Crystal, System, Method, Remark, Ligand-uptake reaction energy [eV]
six-coordinate site of α-AlF3(01-12), "reaction Al* + DME(g) → Al(DME)* (DME = 1,2-dimethoxyethane) at a top Al atom (originally bonded to 6 F), 1.92 nm² surface cell", HSE06-D3(BJ)//r2SCAN+rVV10, not checked against measurements, -2.39
5-fold site on the ScF3(100) surface, "reaction Sc(CH3CN)* + CH3CN(g) → Sc(CH3CN)2* at a top Sc atom (originally bonded to 5 F), 1.62 nm² surface cell", HSE06-D3(BJ)//r2SCAN+rVV10, not checked against measurements; a state may be metastable; includes a rearrangement of the surface, -0.38
β-ZrF4(100) decorated with a single ZrF4 unit, "reaction Zr* + F* + H2O(g) → Zr(OH)* + HF(g) at the added Zr atom (originally bonded to 6 F), 1.54 nm² surface cell", ωB97M-V//r2SCAN+rVV10, not checked against measurements, 0.22
hexacoordinate site on the (01-12) face of GaF3, "reaction Ga* + F* + C2H6(g) → Ga(C2H5)* + HF(g) at a top Ga atom (originally bonded to 6 F), 2.01 nm² surface cell", RPBE//r2SCAN+rVV10, not checked against measurements; a state may be metastable, 0.98